Computed values

α-cristobalite SiO2(101) surface with 4.9 single silanol groups per nm², surface O atom (bonded to H and Si, and to Mg of the adsorbate; 0.1 Å below the adsorbate-free surface's top heavy atom) beside the adsorbed product of the step Mg-O-H* + Hf(NMe2)4 → Mg-O-Hf(NMe2)3* + HNMe2 (earlier: MgCp2 binds at O-H and loses Cp as CpH, then H2O replaces the grafted group's Cp with OH, releasing CpH), surface coverage 0.61 nm⁻²; PBEsol ΔSCF on r2SCAN+rVV10 geometries (remark: its lab check passed, but had no case like this; the product may have lower forms); O 1s core-level binding energy (CLBE, from the surface's pre-adsorption vacuum level, aligned to one measured peak) 539.46 eV; E_B(O 1s) − E_B(substrate O 1s) 1.52 eV
amorphous HfO2 with a surface OH density of 6.7 nm⁻², surface O atom (bonded to 3 Hf; 3.9 Å below the adsorbate-free surface's top heavy atom) beside reacted MoOCl4 (split into Cl3MoO (on O) and Cl (on Hf)), surface coverage 0.84 nm⁻²; PBEsol ΔSCF on r2SCAN+rVV10 geometries (remark: its lab check passed, but had no case like this; one small patch, and a learned potential made the glass; other products may be lower); O 1s core-level binding energy (CLBE, from the surface's pre-adsorption vacuum level, aligned to one measured peak) 534.31 eV; E_B(O 1s) − E_B(substrate O 1s) -0.20 eV
amorphous Al2O3 with 7.2 OH per nm², surface O atom (bonded to H and 2 Al; donating an H bond to O; 2.5 Å below the adsorbate-free surface's top heavy atom) beside intact adsorbed BF3, coverage 0.90 per nm²; HSE06 ΔSCF on r2SCAN+rVV10 geometries (remark: its lab check passed, but had no case like this; one small patch, and a learned potential made the glass; the surface is metastable, as it has a lower form; a bond of the surface opens); O 1s core-level binding energy (CLBE, from the surface's pre-adsorption vacuum level, aligned to one measured peak) 538.14 eV; E_B(O 1s) − E_B(substrate O 1s) 2.15 eV